Formula, Symmetry, System, Theory, Energy of defect formation with the Fermi level at the gap centre [eV]
monoclinic LaAg₃P₂S₈, No. 15, "Ag self-interstitial (Agᵢ), under the most favorable growth conditions for the defect", r2SCAN with HSE06 band edges, 0.83